Computed values

r2SCAN gives TiVFeRu in P4mm a volume-normalized absorption cross section of a small nanosphere in water (400–700 nm) of 7.9 μm²/μm³ and a volume-normalized absorption cross section of a small nanosphere in water (700–1350 nm) of 3.8 μm²/μm³.
r2SCAN predicts that recoil-free γ-ray resonance absorption by tin-119 in SrPtSn2 in P21/m has a mean IS (vs. CaSnO3 or SnO2) of 1.84 mm/s.